DFT results

Within DFT (r2SCAN), Ba3 Cl2 In2 O5 (I4/mmm, #139) is found to have a bulk modulus of 73 GPa.

Within r²SCAN+U, Bi1 Fe1 O6 Sr1 Ti1 (R3, #146) is found to have a bulk modulus of 122 GPa.

thiospinel Co<sub>2</sub>MnS<sub>4</sub> was studied in DFT (r2SCAN), where its bulk modulus equals 104 GPa.

Within r²SCAN+rVV10, C1 O3 Tl2 (C2/m, #12) is found to have a bulk modulus of 25 GPa.

Within DFT (r2SCAN), Cu3Mg2SbO6 (R-3c) is found to have a bulk modulus of 131 GPa.

the V-W-Mo compound V<sub>2</sub>W<sub>2</sub>Mo<sub>3</sub> (C2/m, #12) was studied in DFT (r2SCAN), where its bulk modulus equals 266 GPa.

Within DFT (r2SCAN), the Ta-Nb-W compound Ta<sub>6</sub>NbW<sub>2</sub> (C2/m, #12) is found to have a bulk modulus of 218 GPa.

As2 In1 K1 O7 (P-1, #2) was studied in DFT (r2SCAN), where its bulk modulus equals 38 GPa.

MnV2O5 (Cmcm) was studied in r²SCAN+U, where its bulk modulus equals 166 GPa.

the Y-In-Ga compound Y<sub>2</sub>InGa (P4/mmm, #123) was studied in DFT (r2SCAN), where its bulk modulus equals 65 GPa.

Within DFT (r2SCAN), Mg4Rh7Ge6 (Im-3m) is found to have a bulk modulus of 146 GPa.

the zirconium vanadium zinc nitride Zr<sub>2</sub>V<sub>4</sub>Zn<sub>3</sub>N<sub>3</sub> (C2/c, #15) was studied in DFT (r2SCAN), where its bulk modulus equals 179 GPa.

Within DFT (r2SCAN), the Ba-Mg-Zn-Ga compound Ba<sub>2</sub>Mg<sub>6</sub>ZnGa (R-3m, #166) is found to have a bulk modulus of 31 GPa.

Sr2LaRh9 (R-3m) was studied in DFT (r2SCAN), where its bulk modulus equals 137 GPa.

Within DFT (r2SCAN), C6 Cd2 N6 Ru1 (P-31m, #162) is found to have a bulk modulus of 64 GPa.

Within r²SCAN+rVV10, the K-Ba-Bi compound KBaBi (P6<sub>3</sub>/mmc, #194) is found to have a bulk modulus of 23 GPa.